First-principles data

r2SCAN gives an O atom (bonded to 2 In, 1 Ga and 1 Zn at 1.85 to 2.19 Å) in amorphous InGaZnO₄ (melt-quench model no. 2, without defects) (remark: such values missed their lab check; a learned potential made the glass) a quadrupole coupling C_Q of ¹⁷O of -2.27 MHz and a field-gradient asymmetry η of 0.14.